Simulation summary

crystal	symmetry	case	method	remark	result
monoclinic hafnium oxide	P2_1/c	H–Nb defect pair (H_i–Nb_Hf), spin-polarized, total moment 1 μB at charge state -1 and 2 μB at charge state -2, not the lowest-energy structure but a metastable one at charge state -1	HSE06	the pair isn't bound at some charges; such energies were too low in their lab check	E_abs for electron photoemission to the conduction band from q = -2 (vertical) 1.95 eV
bixbyite In2O3	Ia-3	Os on In's site, on the In site with 6 O neighbours at a mean 2.19 Å, net spin 2 μB at charge +3 and 3 μB at charge +2, in a metastable form at charge +2	HSE06	the host also self-traps holes; such energies were too low in their lab check	E_abs for hole photoemission to the valence band from q = +3 (vertical) 2.11 eV
beta-gallium oxide	C2/m	vacancy–Hf defect pair (V_O–Hf_Ga), Ga site with 6 O neighbours at a mean 2.00 Å and O site with 3 Ga neighbours at a mean 1.87 Å, magnetic moment 1 μ_B at q = +2 and 0 μ_B at q = +1, metastable configuration at q = +2	r2SCAN	one charge is never the lowest (negative U); the pair isn't bound at some charges; the host also self-traps holes; such energies were too low in their lab check	E_abs for hole photoemission to the valence band from q = +2 (vertical) 2.02 eV
wurtzite aluminum nitride	P6_3mc	S-on-N substitution, total magnetic moment 0 μB for q = +1 and 1 μB for q = 0	HISS	such values missed their lab check	E_abs for electron photoemission to the conduction band from q = 0 (vertical) 2.27 eV; photon energy of vertical emission on hole capture at charge 0, if radiative 4.35 eV